First-principles data

| Formula | Symmetry | Functional | Remark | Enthalpy of mixing ΔH_mix from the R3m end members Ga4AlN2P3 and Ga4AlN2As3 [meV atom⁻¹] |
|---|---|---|---|---|
| monoclinic Ga4AlN2AsP2 | No. 6 | DFT-HSE06 | doubtful: it includes the strain energy of another functional's geometry | 5.034 |
| Ga8Al2N4As3P3 | Pm | DFT-HSE06 | doubtful: it includes the strain energy of another functional's geometry | 4.180 |